PBEsol predicts that InGa$_{2}$As$_{3}$ (I$\bar{4}$m2) has a volume of 24 A^3/atom. PET-OMat-S (machine-learned potential) gives TiTa$_{2}$Al$_{9}$ (Fmmm) a volume of 16 A^3/atom.